When NbReS6Ta [Cm] is calculated with rev-vdW-DF2, the N(E) within ~0.2 eV of E_F is 0.295 states/eV per atom.
We ran r²SCAN+D3(BJ) on CaSe [R-3m] and found that its hole effective mass (harmonic mean over directions) is 1.086 m_0.
When theta-Al2Cu is calculated with GGA-PBEsol, the formation energy is -0.18 eV per atom. When Al2Cu (I4/mcm) is measured, the formation enthalpy is -9.75 kcal/mol (298 K).
We ran GGA-PBEsol on Ca2PdH4 [I4/mmm] and found that its formation energy is -0.60 eV per atom.
We ran revTPSS on Mo2O8PbSr [I-4] and found that its theoretical energy band gap is 3.30 eV.
We ran MACE-MPA-0 (machine-learned potential) on Hf3RhMn2Al3 [P-62m] (remark: doubtful: it relaxed to a cell whose proportions differ from the given one's by over 8%) and found that its atomic volume is 16.3 A^3/atom.
We ran LDA (VWN) on F6NiSb [R-3] (at p = 6 GPa) and found that its N(E) within ~0.2 eV of E_F is 0.328 states/eV per atom, its spin polarisation of the electronic states near the Fermi level is -66.70 % and its largest atomic spin magnetic moment is 1.430 μ_B.
When PbBi2Ta2O9 [I4/mmm] is calculated with SevenNet-l3i5 (machine-learned potential), the formation energy is -2.06 eV per atom.
We ran PBEsol+DMFT on Cu7Ni2Sn3 [Imm2] and found that its theoretical energy band gap is 0.00 eV.
We ran RPA@r²SCAN on YNi3Si2 [P6/mmm] and found that its formation energy is -0.66 eV per atom.
When LaScO2Se [Cmcm] is calculated with MACE-MPA-0 (machine-learned potential), the lowest ω_opt(Γ) (< 0 if imaginary) is 60.65 cm-1.
We ran PET-OMat-S (machine-learned potential) on Fe5Ir [Amm2] and found that its formation energy is 0.05 eV per atom.